transition-state theory on rev-vdW-DF2//r2SCAN+rVV10 run on α-cristobalite SiO2(101) with 4.9 single silanols per nm², reaction CoCp(CO)2 → Co(C5H5)(CO)* + CO (neutral ligand's displacement), 1.63 nm² cell (remark: not checked against measurements; the products lie above the transition state) finished: log10 r (r in s⁻¹ per free site), from the gas phase at 1 Torr and 100 °C = -15.8, log10 r (r in s⁻¹ per free site), from the gas phase at 1 Torr and 200 °C = -12.3, log10 r (r in s⁻¹ per free site), from the gas phase at 1 Torr and 300 °C = -9.9, log10 r (r in s⁻¹ per free site), from the gas phase at 1 Torr and 400 °C = -8.3, log10 of the surface reaction rate constant in s⁻¹, starting from the adsorbed state, at 100 °C = -11.5, log10 of the surface reaction rate constant in s⁻¹, starting from the adsorbed state, at 200 °C = -6.2